DFT results

Calculations on Fe₂TmGe₂ [I4/mmm, tetragonal] with GGA-PBEsol yield a largest atomic spin magnetic moment of 1.321 μ_B. Calculations on TiSiS₄ [Cmmm, orthorhombic] with PET-OMAD-S (machine-learned potential) yield an E_f of -0.85 eV atom⁻¹. With GGA-PBE, we obtain for Na₂Cs₂TeS [P4mm, tetragonal] (1:1 superlattice) a maximum zone-centre vibrational frequency of the computational cell of 185.8 cm-1, a reciprocal of the direction-averaged inverse hole effective mass of 1.099 m_0, a Voigt–Reuss–Hill shear modulus of 8.88 GPa, a Hill-averaged Young's modulus of 22.65 GPa, a Poisson's ratio νH in the Hill approximation of 0.276 and a polycrystalline longitudinal sound velocity of 2.818 km/s. With GGA-PBE, we obtain for rock-salt SrSe [Fm-3m] an electron band mass of 0.39 m_0. With MEAM (force field), we obtain for Ni₂CoFeMn [Pc, monoclinic] (2:2 superlattice) an atomic volume of 11.4 Å³ per atom. With PET-OMat-S (machine-learned potential), we obtain for CdZnSeTe [P3m1, trigonal] (1:1 superlattice) an E_f of -0.56 eV atom⁻¹. Calculations on SnCsClI₂ [P4/mmm, tetragonal] with PET-OMat-S (machine-learned potential) yield an atomic volume of 44.9 Å³ per atom. With GGA-PBEsol, we obtain for Rh2SiGe [Pmc21] (3 + 3 superlattice) an E_f of -0.74 eV atom⁻¹. With GGA-PBEsol, we obtain for SnHfGeSiO₈ [P2, monoclinic] (2:2 superlattice) a calculated E_gap of 2.47 eV. With GGA-PBE, we obtain for RhPd [Pmmn, orthorhombic] (2:2 superlattice) an electronic density of states near the Fermi level (within about 0.4 eV) of 1.667 states/eV per atom, a Drude plasma energy ħω_p averaged over directions of 5.540 eV and a ρ × λ (directional average) of 5.618 10⁻¹⁶ Ω m². Calculations on Mo2W2SeTe7 [Pm] (1 + 1 superlattice) with rev-vdW-DF2 yield an atomic volume of 24.8 Å³ per atom. Calculations on Pd₃Pt₂ [Immm, orthorhombic] with GGA-PBE yield a calculated E_gap of 0.00 eV.